compound & space group & case & theory & remark & result \\
\hline
cubic Au & #225 & substitutional Sn (Au site) at the 1/2⟨110⟩ dislocation of 60° character, 1/2⟨110⟩(111) slip system, dislocation line along ⟨110⟩, one defect every 8.7 Å along the dislocation & PBEsol & - & distance from Sn to its nearest atom (at the core) 2.82 Å; Löwdin charge of Sn (at the core) -0.66 e; distance of its best site from the core's centre 5.2 Å; excess Voronoi volume of its best site in the clean core 4.1 % \\
α-Al2O3(0001), chlorinated, 5.1 terminal Cl plus 5.1 bridging OH per nm² & - & reaction O-H* + Ta(NMe2)5 → O-Ta(NMe2)4* + HNMe2 (first ligand exchange), 1.37 nm² supercell & RPBE//r²SCAN+rVV10 & not checked against measurements; other bonds change too & reaction energy (from the separated reactants to the separated products) 1.38 eV; reaction energy (from the separated reactants to the adsorbed products, before desorption) 1.49 eV; desorption energy of the gaseous product -0.11 eV \\
a-WO3 & - & reaction W-O + HCl → W-Cl + H-O of one molecule with one W-O bond, at one typical 1.81 Å bond of the attacked WO4 unit, leaving O shared by 2 W with a bond angle of 124°, product-state values & r²SCAN+rVV10 & a learned potential made the glass; its cells are open ones, with large voids; the attacked bond doesn't fully break & Bader charge of the attacked W 2.87 e; Bader charge of the leaving O -1.26 e; Bader charge of the molecule's Cl -0.50 e; Bader charge of the transferred H 0.68 e \\
monoclinic O2Zr & - & Hf-C pair (Hf_Zr–C_O), charge +1, spin 1/2, on the O site with 3 Zr at a mean 2.09 Å, about C1 symmetry, nucleus: O with 3 Zr at 2.13 to 2.29 Å and 1 Hf at 2.14 Å, 2.68 Å from the atom with the most spin & PBEsol on HSE06 geometries & - & isotropic ¹⁷O hyperfine coupling a -5.07 MHz; axial ¹⁷O hyperfine coupling b (A∥ = a + 2b) -2.05 MHz; quadrupole coupling eQVzz/h of ¹⁷O -0.77 MHz; net spin on the atom (in its Voronoi cell) 0.015 electrons \\
complex of an O vacancy and 2 substitutional La (replacing 2 neighboring Hf) close to the amorphous HfO2/amorphous SiO2 interface & - & in the amorphous HfO2, 2.7 Å away from interface 1 & r²SCAN & one site in one model; a metastable level in HSE06; the glass itself may hold the carrier; includes a wider rearrangement of the stack; involves a charge at which the stack's own anions bond to each other; the same calculation in HSE06 missed its lab check & transition level above valence band of amorphous HfO2 (+2/+1) 0.66 eV \\
ZnInGaO4 & R3m & Sr on Zn's site, ordered model, neutral, 1e20 defects/cm³, averaged over directions & PBEsol (partly with r²SCAN force constants) + T-matrix and Boltzmann transport & the same calculation in r2SCAN missed its lab check; the real, disordered material conducts heat much less well; probably a little high, from the phonon mesh & reduction of the lattice thermal conductivity at 300 K 33 %; added thermal resistivity at 300 K 21 m K/kW \\
cubic BN & - & Mn_i migration, path: the lowest for long-range travel, charge +2 & r²SCAN & a change of spin could lower the barrier; a rival form or path lies close; a doubtful electronic state; not checked against measurements & migration barrier at a hydrostatic volume change of -1.5% 2.844 eV; migration barrier at a hydrostatic volume change of +1.5% 2.720 eV; migration barrier at -2% biaxial strain in the (001) plane in the most favourable orientation 2.805 eV; migration barrier at +2% biaxial strain in the (001) plane in the most favourable orientation 2.559 eV; migration barrier at -1% strain under uniaxial stress along [110] in the most favourable orientation 2.766 eV; migration barrier at +1% strain under uniaxial stress along [110] in the most favourable orientation 2.758 eV \\
gas-phase silylation Mo(CH2CHCH2)Cp(CO)2 + SiHCl3 → Mo(SiCl3)Cp(CO)2 + CH3CHCH2 & - & - & ωB97X-D3(BJ) & an atom bridges the metal and another atom in the product & reaction entropy at 298 K and 1 bar 22.9 J/(mol K); zero-point contribution to the reaction enthalpy 0.2 kJ/mol \\
3C-SiC & F-43m & vacancy of C next to interstitial H, 3C polytype, charge +1, Cs but nearly C2v symmetry, local vibrational mode: the 2nd highest of 2, a bend or wag of H across its bonds to Si and Si & r²SCAN & may lie within the host's longitudinal optical band & harmonic wavenumber 991 cm-1; harmonic wavenumber (90-site cell, one k-point) 1024 cm-1 \\
β-Si3N4(0001) with 6.0 NH2 and 6.0 NH per nm² & - & band of the antisymmetric N-H stretch of weakly hydrogen-bonded NH2 bonded to Si (5 modes per cell) at the reacting site before the step N-MoF5* + N2H4 → N-MoF4(NHNH2)* + HF (earlier: MoF6 binds at N-H and loses F as HF; one surface proton had also moved), 1.5 nm² cell & rev-vdW-DF2 & such values missed their lab check in r2SCAN+rVV10 & harmonic wavenumber (intensity-weighted mean) 3502 cm-1 \\
In-Ga-Zn oxide (amorphous, 1:3:6 metal atomic ratio) & - & Zn atom (bonded to 4 O; 3.93 Å from the defect) at an O vacancy with one H 3.6 Å away (charge -1; as H on metal; the missing O was bonded to 4 Zn; the metals nearest to the vacant site are Zn at 1.6 Å, In at 1.6 Å, Zn at 1.9 Å, Zn at 3.3 Å and Zn at 3.5 Å) & LAK on r²SCAN geometries & such values missed their lab check; a learned potential made the glass; metals trap two of the electrons, and in HSE06 such forms are almost never as stable as charge +1 & quadrupole coupling C_Q of ⁶⁷Zn 27.5 MHz \\
aqueous-phase hydrolysis of the Zr-O linkage by H3O⁺ in the Zr(OH)3-OZr(OH)3 cluster representing ZrO2 & - & no further explicit solvent waters, etchant at 1 M, hydrolysis pathway & r²SCAN-D4/SMD//B3LYP-D4 & this method missed its lab check; the change with temperature is unreliable; the metal has fewer neighbors than in many solids, so may react far more easily than its film; the metal may hold too few waters; with so few waters the barrier may be far off; ωB97M-V's barriers on metals are below measured ones; forms with a further bridge, which can be much lower, were left out & log10 of the Eyring rate per bond in s⁻¹ (80 °C, 1 mol/L of etchant) 4.1; log10 of the Eyring rate per bond in s⁻¹ (160 °C, 1 mol/L of etchant) 5.7 \\
Al(acac) adsorbed on Al/Cu-terminated θ-CuAl2(101) & - & acac: acetylacetonate & rev-vdW-DF2 & this method missed its lab check & formation energy (against Al(s), CH4(g), H2O(g) and H2(g)) 3.26 eV \\
tetragonal MoSi2 & #139 & Si-site vacancy (V_Si) & RPBE + transition-state theory with r²SCAN vibrations & the same calculation in r2SCAN missed its lab check on diffusion in compounds & log10 of the defect's own diffusion coefficient in cm²/s at 300 °C (along c) -11.3 \\
surface step Zr(CH3)F3* + H* → ZrF3* + CH4* on the Al-terminated (110) surface of D0_23 ZrAl3 & - & - & harmonic transition-state theory on rev-vdW-DF2 & this method missed its lab check on barriers; the saddle is only one stage's, and another may be higher; DFT didn't follow the whole path & log10 of the forward rate constant in s⁻¹ (200 °C, per site at unit coverages) 3.8; log10 of the forward rate constant in s⁻¹ (300 °C, per site at unit coverages) 5.5; log10 of the forward rate constant in s⁻¹ (400 °C, per site at unit coverages) 6.8; log10 of the backward rate constant in s⁻¹ (300 °C, per site at unit coverages) 7.1 \\
hexagonal AlCV2 & #194 & Li diffusion by exchange with a vacancy, substitutional on the Al site, paired with V_Al & r²SCAN & this method missed its lab check; diffusion in real samples may be far faster & activation energy of diffusion with equilibrium vacancies (against bulk Al) 3.99 eV \\
a-SrTiO3 & - & reaction Ti-O + NH3 → Ti-NH2 + H-O of one molecule with one Ti-O bond, at one 1.92 Å bond picked as typical, with the attacked Ti bonded to 5 O, and the leaving O to 3 Ti and 2 Sr at angles of 84°, 92°, 102° and 114° to the bond, at the transition state & r²SCAN+rVV10 & a learned potential made the glass; other bonds change too; the attacked bond doesn't fully break & imaginary wavenumber with the rest of the glass held still 536 cm-1; distance from the attacked Ti to the leaving O 2.11 Å; distance from the attacked Ti to the molecule's N 2.38 Å; distance from the molecule's N to the transferred H 1.36 Å; distance from the leaving O to the transferred H 1.13 Å \\
hydroxylated (110) face of rutile SnO2 with 4.7 terminal OH and 4.7 bridging OH per nm² & - & reaction O-H* + InCp → O-In* + CpH (first ligand exchange), 1.29 nm² supercell & r²SCAN+rVV10 & sensitive to the slab's thickness & Bader charge of the reacting In atom at the transition state 0.84 e \\
initially clean Mo(110) with 1.2 F atoms added per nm² & - & recoil ejection of Mo from the surface, out-of-plane outward kick to Mo, recoil energy 8.21 eV, surface bonds 10 Mo-Mo and 1 Mo-F, 1.48 Å below the highest atom, 0.84 nm² cell, T 0 K, one MD run & r²SCAN molecular dynamics & - & gain in potential energy (at 14.31 fs) 1.06 eV; gain in potential energy (at 26.78 fs) 2.15 eV; gain in potential energy (at 43.57 fs) 3.21 eV; gain in potential energy (at 62.48 fs) 4.54 eV; gain in potential energy (at 82.1 fs) 5.30 eV; gain in potential energy (at 108.25 fs) 6.37 eV \\
In-Ga-Zn oxide (amorphous, 1:1:4 metal atomic ratio) & - & 15 O atoms (those within 4 Å of the defect) at an O vacancy holding one H (charge -1; as H on metal; the missing O was bonded to 1 Ga and 2 Zn; nearest metals Ga at 1.6 Å, Zn at 1.7 Å, Zn at 2.3 Å, Zn at 3.1 Å and Zn at 3.2 Å) & r²SCAN & not checked against measurements; a learned potential made the glass; metals trap two of the electrons, and in HSE06 such forms are almost never as stable as charge +1; without the cell's charged background, about 0.2 eV higher per unit of positive charge & mean initial-state O 1s binding-energy shift (relative to the same atoms without the defect) -0.03 eV \\
Ir(hfac)(CO)2 adsorbed on Ir(211) precovered with 7.7 O per nm² & - & 1.82 nm² cell, hfac: hexafluoroacetylacetonate & rev-vdW-DF2 & this method missed its lab check on clean surfaces & adsorption energy (negative if bound) -1.40 eV \\
inward diffusion of O at the N-terminated ε-TaN(10-11) surface & - & 1.2 O atoms/nm², from its most stable site on the surface to that up to 2.15 Å deep & BEEF-vdW + harmonic transition-state theory on rescaled rev-vdW-DF2 geometries and vibrations & not checked against measurements & log10 of the rate constant in s⁻¹ (200 °C) -16.2; log10 of the rate constant in s⁻¹ (300 °C) -11.2; log10 of the rate constant in s⁻¹ (400 °C) -7.7 \\
monoclinic HfO2 & P21/c & Ca on Hf's site next to W on Hf's site, charge +1, spin 1/2, about C1 symmetry, nucleus: O with 3 Hf at 2.04 to 2.19 Å, 2.8 Å from the atom with the most spin & HSE06 & this charge is never the stable one & isotropic ¹⁷O hyperfine coupling a -7.61 MHz; axial ¹⁷O hyperfine coupling b (A∥ = a + 2b) -6.80 MHz; net spin on the atom (in its Voronoi cell) 0.038 electrons; net s spin on the atom (in its PAW sphere) 0.001 electrons; net p spin on the atom (in its PAW sphere) 0.035 electrons \\
short-circuited Pt(111)/wurtzite Al0.67Sc0.33N(0001)/Pt(111) capacitor & - & 8 cation planes, ordered alloy with zigzag chains of the minority cation, fcc Pt strained to the film, abrupt single-domain model, first metal plane of the top electrode replaced by Ru, polarization pointing toward the top interface & LDA on r²SCAN+rVV10 geometries & not checked against measurements & shift of the top interface's electron barrier from the unmodified interface's -0.35 eV \\